Computed values

* Y2PdCuAl4 (space group Amm2), Au substituting for Cu, 1 in 4: HSE density of electronic states g(E) within roughly 0.4 eV on either side of the Fermi level 0.239 states/eV per atom
* La2YGaN (space group P4/mmm, no. 123), neutral yttrium vacancy, 30-atom simulation cell: GGA-PBEsol density of electronic states g(E) within roughly 0.4 eV on either side of the Fermi level 0.578 states/eV per atom